BEEF-vdW gives a 2D form of NpO2F2 (neptunyl(VI) fluoride) (bilayer, parallel stacking, O over O) an ionization potential of 7.8 eV.

rVV10 gives a sheet of LuOBr (two layers, parallel, Br over Lu) an ionization potential of 7.1 eV.

HSE06+D3 gives a 2D form of GeP (germanium phosphide) (bilayer, parallel stacking, P over P) an ionization potential of 5.9 eV.

optB88-vdW predicts that a sheet of Sb2SSe2 (two layers, turned 180°, Se over S) has an ionization potential of 5.6 eV.

rVV10 predicts that a 2D form of Te2Se (bilayer, parallel stacking, Te over Se) (remark: doubtful) has an ionization potential of 5.8 eV.

N12-SX predicts that a 2D form of BSe (boron monoselenide) (bilayer, parallel stacking, Se over B) has an ionization potential of 5.9 eV.

TASK predicts that a 2D form of PbAt2 (bilayer, one layer rotated by 180°, At directly above At) has an ionization potential of 6.1 eV.

DFT (LDA) predicts that a sheet of LaFI2 (two layers, parallel, I over I) has an ionization potential of 6.7 eV.

r2SCAN+rVV10 gives a sheet of Pb2Bi2S5 (two layers, turned 180°, S over a deeper S) an ionization potential of 6.3 eV.

HSE06+D3 predicts that a sheet of CaMgSbI (two layers, turned 180°, I over I) has an ionization potential of 5.6 eV.

HSE06+D3 predicts that a sheet of VSe2H has an ionization potential of 6.3 eV.

rVV10 predicts that a 2D form of SnHgSe2 (remark: doubtful) has an ionization potential of 5.1 eV.

SCAN gives a sheet of Ag2BrI (two layers, turned 180°, I over a hollow) (remark: doubtful) an ionization potential of 6.3 eV.

r2SCAN+rVV10 predicts that a 2D form of Te2As2S (bilayer, 180° twist, Te on top of S) has an ionization potential of 4.9 eV.

HSE06+D3(BJ) gives a 2D form of InGaSe2 (remark: doubtful) an ionization potential of 6.3 eV.

rev-vdW-DF2 predicts that a 2D form of HfSSe (bilayer, 180° twist, Se on top of Hf) (remark: doubtful) has an ionization potential of 5.9 eV.

DFT (LDA) predicts that a 2D form of Sb2S2Te (bilayer, parallel stacking, S over Te) has an ionization potential of 6.0 eV.

DFT-r2SCAN gives a 2D form of Ga2TeSe (bilayer, 180° twist, Se on top of Ga) (remark: doubtful) an ionization potential of 5.0 eV.

r2SCAN+D3(BJ) gives a 2D form of SiP (silicon phosphide) (bilayer, 180° twist, P on top of Si) an ionization potential of 5.7 eV.

HSE06+D3 gives a 2D form of Sc2Se3 (scandium(III) selenide) (double layer, interlayer rotation 180°, Se over a subsurface Se site) an ionization potential of 7.0 eV.

rev-vdW-DF2 predicts that a 2D form of Po3Bi2 (bilayer, parallel stacking, Po over Po) has an ionization potential of 4.8 eV.

r2SCAN+D3(BJ) gives a 2D form of WSTe (bilayer, 180° twist, S on top of W) (remark: doubtful) an ionization potential of 3.1 eV.

HSE06+D3 gives a 2D form of GaAlSeS (bilayer, one layer rotated by 180°, Se directly above Se) (remark: doubtful) an ionization potential of 5.5 eV.

DFT (LDA) predicts that a sheet of Ca2In2S5 (two layers, turned 180°, S over S) has an ionization potential of 5.8 eV.